PBEsol on HSE06 geometries run on θ-Al2O3 (C2/m), N_{O}–N_{O} pair, charge -1, spin 1/2, on the O site with 3 Al at a mean 1.79 Å and the O site with 3 Al at a mean 1.79 Å, about C2h symmetry, nucleus: O with 3 Al at 1.75 to 1.87 Å, 3.04 Å from the atom with the most spin, mean of 2 alike (remark: this charge is never the stable one) finished: isotropic ¹⁷O hyperfine constant A_iso = -2.62 MHz, anisotropic ¹⁷O hyperfine coupling constant b (A∥ = a + 2b) = -1.84 MHz, ¹⁷O C_Q = 3.74 MHz, local spin population from Voronoi analysis = 0.013 electrons
r²SCAN on HSE06 geometries run on monoclinic HfO2 (P2_1/c), Sn_{Hf}–Zr_{Hf} pair, charge -1, spin 1/2, about C1 symmetry, nucleus: O with 3 Hf at 2.12 to 2.19 Å and 1 Sn at 2.31 Å, 2.31 Å from the atom with the most spin (remark: this charge is never the stable one; in a test radical the isotropic part was over 25% off the all-electron value) finished: isotropic ¹⁷O hyperfine constant A_iso = -103 MHz, anisotropic ¹⁷O hyperfine coupling constant b (A∥ = a + 2b) = -11.6 MHz
DFT-HSE06 run on m-ZrO2, vanadium-for-zirconium substitution, charge -1, spin 1, about C1 symmetry, nucleus: O with 1 V at 2.13 Å and 3 Zr at 2.13 to 2.24 Å, 2.13 Å from the atom with the most spin finished: isotropic ¹⁷O hyperfine constant A_iso = 1.91 MHz, anisotropic ¹⁷O hyperfine coupling constant b (A∥ = a + 2b) = -1.26 MHz, ¹⁷O C_Q = -0.97 MHz, quadrupole asymmetry parameter = 0.46, local spin population from Voronoi analysis = 0.011 electrons, PAW-sphere s spin population of the atom = -0.001 electrons